HSE06 gives a H–Ga defect pair (Hᵢ–Ga_Al) in corundum (aluminum(III) oxide) (charge 0, spin 1/2, about C3 symmetry, nucleus: Al with 6 O at 1.85 to 1.99 Å, 2.79 Å from the atom with the most spin, mean of 6 alike) (remark: this charge is never the stable one; the isotropic part lacks core polarization) a principal ²⁷Al hyperfine coupling of smallest magnitude of -1.59 MHz, an aluminum-27 A-tensor principal value ranked second by magnitude of -3.41 MHz and an aluminum-27 A-tensor principal value with the largest magnitude of -3.68 MHz.
HSE06 gives a Zn–Be defect pair (Zn_Al–Be_Al) in wurtzite aluminium nitride (space group P6₃mc, hexagonal) (charge -1, spin 1/2, about Cs symmetry, nucleus: Al with 4 N at 1.87 to 1.90 Å, 1.9 Å from the atom with the most spin, mean of 2 alike) (remark: the isotropic part lacks core polarization) a principal ²⁷Al hyperfine coupling of smallest magnitude of -23.7 MHz, an aluminum-27 A-tensor principal value ranked second by magnitude of -26.3 MHz and an aluminum-27 A-tensor principal value with the largest magnitude of -26.7 MHz.